When layered hexagonal (held flat) AlN with In on 4.17% of the cation sites and Gd on 4.17% of the cation sites (stress-free, one quasi-random Al44In2Gd2N48 cell) is calculated with DFT (r2SCAN) (remark: not checked against measurements), the energy relative to the wurtzite phase is 258.1 meV per formula unit.
We ran r2SCAN+rVV10 on ZB AlN containing 25% calcium and 25% germanium (cation basis) (σ = 0, single SQS configuration, Al$_{24}$Ca$_{12}$Ge$_{12}$N$_{48}$) (remark: not checked against measurements) and found that its energy relative to the wurtzite phase is 100.5 meV per formula unit.
When layered hexagonal (held flat) AlN with Mg on 25% of the cation sites and Hf on 25% of the cation sites, with the dopants confined to every second basal plane (stress-free, Al24Mg12Hf12N48 cell) is calculated with DFT (LDA) (remark: not checked against measurements), the energy relative to the wurtzite phase is 21.5 meV per formula unit.
When zinc blende GaN with Ca on 18.8% of the cation sites and compensating vacancies on 6.25% of the N sites (stress-free, one quasi-random Ga39Ca9N45 cell) is calculated with DFT (LDA) (remark: not checked against measurements), the energy relative to the wurtzite phase is 75.4 meV per formula unit.